1. ReMoO6 (P4/mmm, No. 123), +2% equibiaxial strain in (001), other strain components zero: LDA DOS near EF (about ±0.2 eV) 0.159 states/eV per atom, strain energy 21.01 meV atom⁻¹, half-trace of the in-plane stress tensor (compression negative) 12.33 GPa
2. Li2VF6 (P-3m1): PBE (remark: doubtful: the average over energy may be far from the value at the Fermi level itself, and can even change the other way) DOS near EF (about ±0.2 eV) 0.810 states/eV per atom
3. Zr3N (P6322, No. 182): AM05 DOS near EF (about ±0.2 eV) 0.666 states/eV per atom
4. Pt2Si (P63/mmc, No. 194), at the lattice parameters of Ni2Si: PBE DOS near EF (about ±0.2 eV) 0.339 states/eV per atom
5. InSb (C2/m): r2SCAN DOS near EF (about ±0.2 eV) 0.496 states/eV per atom, avg. Fermi velocity vF 12.00 10⁵ m/s
6. Mn2PI (P3m1, No. 156): r2SCAN (remark: not the ground state) DOS near EF (about ±0.2 eV) 0.872 states/eV per atom, avg. Fermi velocity vF 1.868 10⁵ m/s, spin polarisation of the electronic states near the Fermi level -65.88 %, largest single-site spin moment (m_max) 4.167 μ_B
7. Pd4AuAgSn4 (Pm, No. 6), [100]–[010] shear strain: +1.5%: optB88-vdW DOS near EF (about ±0.2 eV) 0.341 states/eV per atom
8. KEuPt2As2 (P-3m1): revPBE (remark: doubtful) DOS near EF (about ±0.2 eV) 1.100 states/eV per atom, spin polarisation of the electronic states near the Fermi level 24.18 %
9. Zn5Sn (R32, No. 155): revPBE DOS near EF (about ±0.2 eV) 0.280 states/eV per atom
10. GaSn2N (P63/mmc, No. 194): PBE (remark: doubtful: the k-mesh, or the interpolation on it, may be too coarse) DOS near EF (about ±0.2 eV) 0.392 states/eV per atom
11. RuNiGe2 (P4/mmm, No. 123): PBEsol DOS near EF (about ±0.2 eV) 0.560 states/eV per atom
12. SrGa2Sn2 (Imm2, No. 44): r2SCAN DOS near EF (about ±0.2 eV) 0.354 states/eV per atom
13. Tl (P63/mmc): LDA DOS near EF (about ±0.2 eV) 0.456 states/eV per atom, avg. Fermi velocity vF 10.61 10⁵ m/s, directionally averaged bare plasma frequency 7.211 eV, intraband plasma energy for polarisation parallel to the basal plane 6.674 eV, ωp ∥ c 8.179 eV, directionally averaged resistivity–mean free path product 11.73 10⁻¹⁶ Ω m²
14. Sb2Se2Te (R3m), on the lattice of Ga2Se2Te: PBE+D3(BJ) DOS near EF (about ±0.2 eV) 0.216 states/eV per atom
15. HfMo3N4 (P-3m1, No. 164), biaxially strained by -3% in the (0001) plane: r2SCAN DOS near EF (about ±0.2 eV) 0.336 states/eV per atom, strain energy 37.19 meV atom⁻¹, half-trace of the in-plane stress tensor (compression negative) -20.40 GPa
16. PbC5 (P3m1, No. 156): optB88-vdW DOS near EF (about ±0.2 eV) 0.167 states/eV per atom
17. β-tin Si (I41/amd, No. 141): SCC-DFTB (tight binding) DOS near EF (about ±0.2 eV) 0.405 states/eV per atom, avg. Fermi velocity vF 10.79 10⁵ m/s
18. ZnCdAl (P4mm, No. 99): PBE+D3(BJ) DOS near EF (about ±0.2 eV) 0.285 states/eV per atom, avg. Fermi velocity vF 10.44 10⁵ m/s
19. TaNbNi2Al4 (Cm, No. 8): PBEsol DOS near EF (about ±0.2 eV) 0.754 states/eV per atom
20. TaSbSe5 (I4mm, No. 107): PBEsol DOS near EF (about ±0.2 eV) 0.428 states/eV per atom
21. zinc-blende NbN: revTPSS DOS near EF (about ±0.2 eV) 0.708 states/eV per atom, avg. Fermi velocity vF 3.596 10⁵ m/s, ΔE relative to the WZ phase 65.76 meV atom⁻¹
22. GaAlTe3 (C2/m, No. 12): PBEsol (remark: doubtful) DOS near EF (about ±0.2 eV) 0.137 states/eV per atom
23. LiGa3 (Pm-3m, No. 221): PBEsol DOS near EF (about ±0.2 eV) 0.347 states/eV per atom, Voigt–Reuss–Hill shear modulus 23.22 GPa, aggregate Young's modulus Y (VRH) 61.16 GPa, C11 91.87 GPa, C12 37.69 GPa, C44 20.94 GPa
24. FeNi2 (I4/mmm, No. 139): PBEsol DOS near EF (about ±0.2 eV) 0.832 states/eV per atom, avg. Fermi velocity vF 3.557 10⁵ m/s, spin polarisation of the electronic states near the Fermi level -52.71 %, largest single-site spin moment (m_max) 2.543 μ_B, directionally averaged bare plasma frequency 6.161 eV, intraband plasma energy for polarisation parallel to the basal plane 6.519 eV